Calculated properties

r2SCAN+rVV10 run on Ca2MgCdAs2Te(01-18) slab in R3m finished: γ_surf = 0.76 J/m^2
r2SCAN meta-GGA run on Cu8OsSi3Se12(011) slab in P1 finished: γ_surf = 0.39 J/m^2
r2SCAN meta-GGA run on Sc2Hf3O3(0001) slab in P6_3/mmc finished: γ_surf = 0.88 J/m^2
r2SCAN+rVV10 run on Hg4TeS3 in Pmn21, (010) surface finished: γ_surf = 0.27 J/m^2
r2SCAN meta-GGA run on CaNi2Zn3(11-21) slab in P6/mmm, spin-unpolarized finished: γ_surf = 1.26 J/m^2
r2SCAN meta-GGA run on PdSe in P63/mmc, (10-12) surface finished: γ_surf = 0.48 J/m^2
r2SCAN meta-GGA run on AgSbTeO6 in P-31c, (0001) surface finished: γ_surf = 0.35 J/m^2
DFT (PBEsol) run on La3BC2N(100) slab in Cmcm finished: γ_surf = 0.78 J/m^2
r2SCAN+rVV10 run on Ta2V2WMo2As2(001) slab in I4/mmm finished: γ_surf = 0.44 J/m^2
r2SCAN meta-GGA run on PbHfO3(100) slab in P2_1/c finished: γ_surf = 0.07 J/m^2
r2SCAN meta-GGA run on Li5Zn2GaN4(112) slab in I-4 (remark: may be polar) finished: γ_surf = 1.14 J/m^2
DFT (PBEsol) run on W4Ir4In3Ga in P-43m, (111) surface finished: γ_surf = 2.05 J/m^2
r2SCAN meta-GGA run on SnGe3O8 in P-421m, (100) surface finished: γ_surf = 1.15 J/m^2
r2SCAN+rVV10 run on CsTh2As2P in P63mc, (10-10) surface finished: γ_surf = 0.94 J/m^2
r2SCAN meta-GGA run on delta-NiIn(110) slab in Pm-3m, spin-unpolarized finished: γ_surf = 1.02 J/m^2
r2SCAN meta-GGA run on Ag4CuCd7In4Se15I in P1, (-111) surface finished: γ_surf = 0.37 J/m^2
r2SCAN+rVV10 run on AcO(110) slab in F-43m finished: γ_surf = 0.47 J/m^2
r2SCAN meta-GGA run on InAl2P3(110) slab in Cmc2_1 finished: γ_surf = 0.82 J/m^2
r2SCAN+rVV10 run on LiPd2Al(101) slab in I4/mmm finished: γ_surf = 1.60 J/m^2
r2SCAN meta-GGA run on ScW2Mo(0001) slab in P3m1 finished: γ_surf = 2.48 J/m^2
r2SCAN+rVV10 run on LiInSe2 in P-4m2, (111) surface finished: γ_surf = 0.61 J/m^2
DFT (PBEsol) run on W3NiGa2C(211) slab in Fd-3m, spin-unpolarized finished: γ_surf = 2.45 J/m^2
r2SCAN meta-GGA run on Mn7Si2B6(116) slab in I-4m2 finished: γ_surf = 2.14 J/m^2
r2SCAN+rVV10 run on orthorhombic perovskite LaYO3(100) slab finished: γ_surf = 1.29 J/m^2